Computed values

Mg4InGa7Te16 (P-4, #81) by r2SCAN → formation energy from the elements -0.60 eV/atom
WMoSe2S2 (P-6m2, #187) by r2SCAN+rVV10 → volume per atom 19.4 A^3/atom
CsAlSb4Si2Se12 (P-42c, #112) by the study of doping limits (r2SCAN+rVV10, against HSE06's band edges) → p-type dopability limit above the valence band edge 0.97 eV, E_C − E_F at the n-type doping limit 0.40 eV, doping limit (lesser of n-type and p-type) 0.40 eV
BaIrIn4 (Pmma) by r2SCAN → B_0 55 GPa
Hg4Zn3BeSe8 (P2221, #17) by r2SCAN+rVV10 → formation energy from the elements -0.53 eV/atom
AgCdBeBS4 (I-4) by r2SCAN+rVV10 → volume per atom 17.4 A^3/atom
GaAl3O6 (P21/c), interstitial Au by the study of a defect (r2SCAN, against HSE06's band edges) → defect formation energy for a midgap Fermi level, minimized over the allowed atomic chemical potentials 6.45 eV, mid-gap formation enthalpy ΔH_f of the Au interstitial (Δμ_Au = 0 relative to the element) 6.45 eV
Mn(H2PO4)2 (C2/c, #15), (100) surface plane by r2SCAN+U+rVV10 → IP 7.53 eV
Cu15TaNb4S20 (P-42m, #111), (100) surface plane by r2SCAN (remark: may be polar) → E_surf 0.60 J m-2
Nb10NiSi5 (I422, #97) by r2SCAN → mass per unit volume 7.31 g/cm³, energy above the lowest-energy combination of other phases 40 meV per atom, cohesive energy 6.38 eV/atom, D(E_F) 0.53 per eV per atom
InGa2Te3 (C2/m, #12), Cd_{In} by the study of a defect (r2SCAN+rVV10, along one configuration coordinate) → defect electron-phonon coupling strength (Huang-Rhys S) 8.4, RT width of the acceptor PL band 0.22 eV
CrPt4Ga2 (Pnma, #62) by r2SCAN → volume per atom 14.8 A^3/atom
ScTiNiSi2 (C2/m) by r2SCAN → volume per atom 14.9 A^3/atom
CsRb2Ga6Ge7As4 (F-43m, #216) by r2SCAN+rVV10 → volume per atom 24.0 A^3/atom
pyrochlore lanthanum hafnium oxide by a fit to the RPA's screening (on r2SCAN's bands) → screening parameter 1.42 Å⁻¹
KPtCuC4 (Cmme) by r2SCAN+rVV10 → volume per atom 16.7 A^3/atom